Computed values

Formula  Space group  Method  Nitrogen K-edge XANES linear dichroic signal [Mb]  Bethe-Salpeter exciton binding energy Eb of the first N 1s absorption peak [eV]
AlF6MgNO  Imma, orthorhombic  BSE on r2SCAN  26.04  8.8
(NF4)(BF4)  P-43m  BSE on r2SCAN  0.00  8.1
N2OSi2  Cmc2_1, orthorhombic  BSE on r2SCAN  2.92  0.0
HNO3  Cm, monoclinic  BSE on r2SCAN  21.66  7.3
(NO)(SO2)(BF4)  P1  BSE on r2SCAN  25.98  8.0